First-principles data

the reactant complex of the gas-phase ligand exchange Mo(CH2CHCH2)Cp(CO)2 + Zn(C2H5)2 → Mo(C2H5)Cp(CO)2 + Zn(CH2CHCH2)(C2H5) (singlet) was studied in ωB97M-V//ωB97X-D3(BJ) (remark: not checked against measurements), where its enthalpy relative to the separated reactants at 298 K equals 21.8 kJ/mol.
an intermediate of the gas-phase ligand exchange IrF6 + BH3 → IrHF5 + BH2F (quartet, whose only reacting bonds are the old Ir-F and the new B-F) was studied in r2SCAN-D4//ωB97X-D3(BJ) (remark: not checked against measurements; strong spin-orbit coupling is left out), where its enthalpy relative to the separated reactants at 298 K equals -17.7 kJ/mol.
the reactant complex of the gas-phase reaction SiCl3(CH2CH2CH3) + Si(OCH3)(OSiH3)3 → Si(OSiH3)3(OSiCl2(CH2CH2CH3)) + CH3Cl (singlet; second reactant: a molecular model of a methoxy group; surface modeled: silica) was studied in r2SCAN-D4//ωB97X-D3(BJ) (remark: not checked against measurements), where its enthalpy relative to the separated reactants at 298 K equals -22.1 kJ/mol.
Within ωB97M-V//ωB97X-D3(BJ), the reactant complex of the gas-phase reaction MoH2Cp2 + C6H5OH → MoH(OC6H5)Cp2 + H2 (singlet; second reactant: a molecular model of a phenolic hydroxyl; surface modeled: an oxidised carbon mask, or a resist) (remark: not checked against measurements) is found to have an enthalpy relative to the separated reactants at 298 K of -37.2 kJ/mol.
Within PW6B95-D3(BJ)//ωB97X-D3(BJ), the reactant complex of the gas-phase reaction HfI4 + Si(NH2)(OSiH3)3 → Hf(NHSi(OSiH3)3)I3 + HI (singlet; second reactant: a molecular model of an amino group on oxide; surface modeled: silicon oxynitride) (remark: not checked against measurements) is found to have an enthalpy relative to the separated reactants at 298 K of -135.4 kJ/mol.
the product complex of the gas-phase silylation Cu(iPr-amd) + Si2H6 → Cu(SiH3) + SiH3N(C(CH3)(NCH(CH3)2))(CH(CH3)2) (singlet; iPr-amd: N,N'-diisopropylacetamidinate) was studied in PBE0-D3(BJ)//ωB97X-D3(BJ) (remark: not checked against measurements), where its enthalpy relative to the separated reactants at 298 K equals -170.4 kJ/mol.
Within r2SCAN-D4//ωB97X-D3(BJ), an intermediate of the gas-phase silylation Rh(C2H4)2(acac) + Si2H6 → Rh(C2H4)2(SiH3) + SiH3OC(CH3)(CHC(CH3)(O)) (singlet, whose only reacting bonds are the old Rh-O and the new Rh-Si; acac: acetylacetonate) (remark: not checked against measurements) is found to have an enthalpy relative to the separated reactants at 298 K of -51.2 kJ/mol.
an intermediate minimum on the potential energy surface for the gas-phase ligand exchange Rh(CH2CHCH2)(CO)2 + AlCl3 → RhCl(CO)2 + Al(CH2CHCH2)Cl2 (singlet, with both the old and the new bonds) was studied in r2SCAN-D4//ωB97X-D3(BJ) (remark: not checked against measurements), where its enthalpy relative to the separated reactants at 298 K equals -62.0 kJ/mol.
the reactant complex of the gas-phase ligand exchange Ru(C2H5)Cp(CO)2 + AlH3 → RuHCp(CO)2 + AlH2(C2H5) (singlet) was studied in PW6B95-D3(BJ)//ωB97X-D3(BJ) (remark: not checked against measurements), where its enthalpy relative to the separated reactants at 298 K equals -38.0 kJ/mol.
the reactant complex of the gas-phase abstraction Ni(tmeda)Cl2 + SiH3 → Ni(tmeda)Cl + SiH3Cl (doublet; tmeda: tetramethylethylenediamine) was studied in r2SCAN-D4//ωB97X-D3(BJ) (remark: not checked against measurements), where its enthalpy relative to the separated reactants at 298 K equals -129.2 kJ/mol.
Within PW6B95-D3(BJ)//ωB97X-D3(BJ), the reactant complex (RC) for MoOCl4 + Si(OOH)(OSiH3)3 → MoO(OOSi(OSiH3)3)Cl3 + HCl in the gas phase (singlet; second reactant: a molecular model of a hydroperoxide; surface modeled: silica) (remark: not checked against measurements) is found to have an enthalpy relative to the separated reactants at 298 K of -58.5 kJ/mol.
an intermediate of the gas-phase ligand exchange Ru(dmpd)2 + AlH3 → RuH(dmpd) + AlH2(dmpd) (singlet, with both the old and the new bonds; dmpd: 2,4-dimethylpentadienyl) was studied in r2SCAN-D4//ωB97X-D3(BJ) (remark: not checked against measurements), where its enthalpy relative to the separated reactants at 298 K equals -107.7 kJ/mol.
an intermediate of the gas-phase silylation RhCl(CO)2 + Si2Cl6 → Rh(SiCl3)(CO)2 + SiCl4 (singlet, whose only reacting bonds are the old Rh-Cl and the new Rh-Si) was studied in ωB97M-V//ωB97X-D3(BJ) (remark: not checked against measurements), where its enthalpy relative to the separated reactants at 298 K equals -139.2 kJ/mol.
the reactant complex of the gas-phase ligand exchange Mo(CH2CHCH2)Cp(CO)2 + AlH3 → MoHCp(CO)2 + AlH2(CH2CHCH2) (singlet) was studied in PBE0-D3(BJ)//ωB97X-D3(BJ) (remark: not checked against measurements), where its enthalpy relative to the separated reactants at 298 K equals -58.8 kJ/mol.
the gas-phase Ti(CH3)Cl3···AlH3 adduct formed prior to ligand exchange to TiHCl3 and AlH2(CH3) (singlet) was studied in PBE0-D3(BJ)//ωB97X-D3(BJ) (remark: not checked against measurements), where its enthalpy relative to the separated reactants at 298 K equals -88.6 kJ/mol.
Within ωB97M-V//ωB97X-D3(BJ), an intermediate minimum on the potential energy surface for the gas-phase ligand exchange RhF6 + AlCl3 → RhClF5 + AlCl2F (quartet, whose only reacting bonds are the old Rh-F and the new Al-F) (remark: not checked against measurements) is found to have an enthalpy relative to the separated reactants at 298 K of -254.1 kJ/mol.
Within PBE0-D3(BJ)//ωB97X-D3(BJ), the reactant complex of the gas-phase reaction Hf(MeCp)2(CH3)2 + Si(OH)2(OSiH3)2 → Hf(OSi(OH)(OSiH3)2)(MeCp)(CH3)2 + MeCpH (singlet; second reactant: a molecular model of a geminal silanol; surface modeled: silica; MeCpH: 1-methylcyclopentadiene) (remark: not checked against measurements) is found to have an enthalpy relative to the separated reactants at 298 K of -34.1 kJ/mol.
the reactant complex of the gas-phase addition WOF4 + CH3OH → W(CH3O)(OH)F4 (singlet) was studied in r2SCAN-D4//ωB97X-D3(BJ) (remark: not checked against measurements), where its enthalpy relative to the separated reactants at 298 K equals -44.7 kJ/mol.
a reaction intermediate of Pt(CH2CHCH2)2(g) + Si2H6(g) → Pt(CH2CHCH2)(SiH3)(g) + SiH3CH2CHCH2(g) (singlet, whose only reacting bonds are the old Pt-C and the new Pt-Si) was studied in r2SCAN-D4//ωB97X-D3(BJ) (remark: not checked against measurements), where its enthalpy relative to the separated reactants at 298 K equals -75.5 kJ/mol.
the reactant complex of the gas-phase reaction HfCpCl3 + HOSiH2OSiH2OH → Hf(OSiH2OSiH2OH)CpCl2 + HCl (singlet; second reactant: a molecular model of a pair of neighbouring silanols; surface modeled: silica) was studied in ωB97M-V//ωB97X-D3(BJ) (remark: not checked against measurements), where its enthalpy relative to the separated reactants at 298 K equals -96.3 kJ/mol.
the product complex of the gas-phase reaction RuCp2 + Si(CH3)(OSiH3)3 → Ru(CH3)Cp + Si(OSiH3)3(cyclo[CHCHCHCHCH]) (singlet; second reactant: a molecular model of a methyl; surface modeled: a low-k organosilicate) was studied in PW6B95-D3(BJ)//ωB97X-D3(BJ) (remark: not checked against measurements), where its enthalpy relative to the separated reactants at 298 K equals 207.5 kJ/mol.
Within r2SCAN-D4//ωB97X-D3(BJ), the post-reactive complex for MoO2Cl2 + AlH3 → MoH(O)2Cl + AlH2Cl (ligand exchange, gas phase) (singlet) (remark: not checked against measurements) is found to have an enthalpy relative to the separated reactants at 298 K of -142.1 kJ/mol.
Within r2SCAN-D4//ωB97X-D3(BJ), the reactant complex of the gas-phase ligand exchange CuCl + BH3 → CuH + BH2Cl (singlet) (remark: not checked against measurements) is found to have an enthalpy relative to the separated reactants at 298 K of -145.3 kJ/mol.
Within r2SCAN-D4//ωB97X-D3(BJ), the post-reactive complex for IrCl3 + Si2H6 → IrHCl2 + SiH3SiH2Cl (ligand exchange, gas phase) (triplet) (remark: not checked against measurements; strong spin-orbit coupling is left out) is found to have an enthalpy relative to the separated reactants at 298 K of -137.9 kJ/mol.